With TASK on r²SCAN geometries, we obtain for P63mc 4H-SiC with 2.78% Tl occupancy of the C sublattice (1.3×10²¹ cm⁻³) (periodic array of neutral dopants, site beside 4 Si (hexagonal), at the undoped r2SCAN lattice, site symmetry 3m, no spin-orbit coupling) (remark: not checked against measurements; another form is close in energy, and other methods may prefer it) a ratio of doped to undoped valence-band velocity, folding-corrected, at the level for one hole per dopant of 0.91, an unfolded VB spectral weight retention at the one-hole-per-dopant level of 77 %, a valence-band weight on Tl at the depth one hole per dopant would empty the band to of 0.4 % and a percentage of valence-band character on the replaced atom in the pristine host at the Fermi energy set by one hole per dopant of 2.1 %.
Calculations on ZnO (hexagonal, P63mc) with 2.78% V occupancy on the Zn site (1.2×10²¹ cm⁻³) (periodic array of neutral dopants, at the undoped r2SCAN lattice, no spin-orbit coupling) with HSE06 on r²SCAN geometries (remark: not checked against measurements) yield a doped-to-undoped band velocity ratio at the Fermi surface, corrected for supercell band folding of 1, a Bloch character of the unfolded band at the Fermi energy of 97 %, a V contribution to the band at the Fermi level of 1.9 % and a projection of the pristine host band onto the atom the dopant replaces, at the Fermi surface of 1.3 %.
Calculations on HfS2:As (space group P-3m1) with As substituting 1.04% of S, [As_S] = 3.1×10²⁰ cm⁻³ (bulk layered crystal, periodic array of neutral dopants, at the undoped r2SCAN+rVV10 lattice, no spin-orbit coupling) with LAK on r²SCAN+rVV10 geometries (remark: not checked against measurements) yield a ratio of doped to undoped valence-band velocity, folding-corrected, at the level for one hole per dopant of 0.93, an unfolded VB spectral weight retention at the one-hole-per-dopant level of 80 %, a valence-band weight on As at the depth one hole per dopant would empty the band to of 6.2 % and a percentage of valence-band character on the replaced atom in the pristine host at the Fermi energy set by one hole per dopant of 1.0 %.
Calculations on Si-doped InAlP2 (P-4m2, 3.12% of Al sites substituted, 3.4×10²⁰ cm⁻³) (ordered alloy, periodic array of neutral dopants, at the undoped r2SCAN lattice, no spin-orbit coupling) with TASK on r²SCAN geometries (remark: not checked against measurements) yield a doped-to-undoped band velocity ratio at the Fermi surface, corrected for supercell band folding of 0.93, a Bloch character of the unfolded band at the Fermi energy of 87 %, a Si contribution to the band at the Fermi level of 4.4 % and a projection of the pristine host band onto the atom the dopant replaces, at the Fermi surface of 0.6 %.